Calculated properties

Compound; Symmetry; System; Theory; Remark; Result
LaIrSi3; I4mm, no. 107; -; optB88-vdW; -; density of electronic states g(E) within roughly 0.4 eV on either side of the Fermi level 0.322 states/eV per atom
Co2PtNi; Cmmm; -; PBE; -; "density of electronic states g(E) within roughly 0.4 eV on either side of the Fermi level 1.137 states/eV per atom; electron spin polarization in an energy window around EF -67.37 %; highest spin moment of any atom 1.772 μ_B"
Hf2Nb3WN6; P3m1; Zr substituting for W, 1 in 4; r2SCAN; -; density of electronic states g(E) within roughly 0.4 eV on either side of the Fermi level 0.286 states/eV per atom
TaWSe3Te; P3m1, no. 156; -; optB88-vdW; doubtful; density of electronic states g(E) within roughly 0.4 eV on either side of the Fermi level 0.434 states/eV per atom
Si2CGe; Pmm2, no. 25; P_Si (next to 2 C), sublattice concentration 1/16; PBE; -; density of electronic states g(E) within roughly 0.4 eV on either side of the Fermi level 0.137 states/eV per atom
Sc2FeCoRh2; C2/m, no. 12; -; MS2; -; "density of electronic states g(E) within roughly 0.4 eV on either side of the Fermi level 0.675 states/eV per atom; electron spin polarization in an energy window around EF 0.64 %; highest spin moment of any atom 2.475 μ_B"
Ti2CuAl; Cmmm; Zr substituting for Ti, 6.25% Zr; PBEsol; -; density of electronic states g(E) within roughly 0.4 eV on either side of the Fermi level 0.956 states/eV per atom
orthorhombic PtSi; -; -; revTPSS; -; density of electronic states g(E) within roughly 0.4 eV on either side of the Fermi level 0.235 states/eV per atom
Mg14ZnAl; Amm2; neutral Mg vacancy (site 3 of 7), 32-atom cell; PBE; -; density of electronic states g(E) within roughly 0.4 eV on either side of the Fermi level 0.419 states/eV per atom
PtSSe; P3m1, no. 156; -; PBE+D3(BJ); -; density of electronic states g(E) within roughly 0.4 eV on either side of the Fermi level 0.197 states/eV per atom
Mg14MoGa; Amm2; neutral H interstitial, 32-atom cell; AM05; -; density of electronic states g(E) within roughly 0.4 eV on either side of the Fermi level 0.512 states/eV per atom
Si3C2; R-3m, no. 166; -; PBE; -; density of electronic states g(E) within roughly 0.4 eV on either side of the Fermi level 0.151 states/eV per atom
Ga4Al2N3As3; P3m1; In substituting for Ga (site 3 of 4), 1 in 12; r2SCAN; -; density of electronic states g(E) within roughly 0.4 eV on either side of the Fermi level 0.067 states/eV per atom
MgAl2; Cmcm; -; PBE; -; density of electronic states g(E) within roughly 0.4 eV on either side of the Fermi level 0.420 states/eV per atom
Ge2SiC; P-4m2, no. 115; Ge_Si (q = 0), 32-site supercell; r2SCAN; -; density of electronic states g(E) within roughly 0.4 eV on either side of the Fermi level 0.057 states/eV per atom
Sn7Si5; P3m1; Al substituting for Sn (site 6 of 7), 4.76% Al; PBEsol; -; density of electronic states g(E) within roughly 0.4 eV on either side of the Fermi level 0.199 states/eV per atom
HfTaCr4N6; P3m1, no. 156; -; r2SCAN; not the ground state; "density of electronic states g(E) within roughly 0.4 eV on either side of the Fermi level 0.385 states/eV per atom; electron spin polarization in an energy window around EF 25.34 %; highest spin moment of any atom 2.412 μ_B"
NiAu; R-3m, no. 166; Ni_Au (q = 0), 32-site supercell; PBE; doubtful; "density of electronic states g(E) within roughly 0.4 eV on either side of the Fermi level 1.192 states/eV per atom; electron spin polarization in an energy window around EF -55.36 %; total spin magnetic moment of the cell 7.814 μ_B"
Cu2Mn2AsSb; P4mm, no. 99; v_Cu (q = 0), 24-site supercell; PBEsol; not the ground state; "density of electronic states g(E) within roughly 0.4 eV on either side of the Fermi level 0.603 states/eV per atom; electron spin polarization in an energy window around EF -25.80 %; total spin magnetic moment of the cell 28.48 μ_B; highest spin moment of any atom 3.524 μ_B"
WMoCuAl5; P4/mmm, no. 123; v_Cu (q = 0), 32-site supercell; optB88-vdW; -; density of electronic states g(E) within roughly 0.4 eV on either side of the Fermi level 0.183 states/eV per atom
ZrTiN2; R-3m; Pb substituting for Zr, 14.3% Pb; LDA; -; density of electronic states g(E) within roughly 0.4 eV on either side of the Fermi level 0.348 states/eV per atom
GaAl3As4; P-3m1, no. 164; Cd_Al (site 2 of 2), sublattice concentration 1/12; r2SCAN; -; density of electronic states g(E) within roughly 0.4 eV on either side of the Fermi level 0.294 states/eV per atom
La3YSe4; Pm-3m, no. 221; -; LDA; -; "density of electronic states g(E) within roughly 0.4 eV on either side of the Fermi level 0.531 states/eV per atom; max. Γ phonon freq. (computed cell) 204.0 1/cm; enthalpy of mixing ΔH_mix from the Fm-3m end members LaSe and YSe 29.01 meV per atom"
Co3PdSi4; R3, no. 146; -; LDA; -; density of electronic states g(E) within roughly 0.4 eV on either side of the Fermi level 0.363 states/eV per atom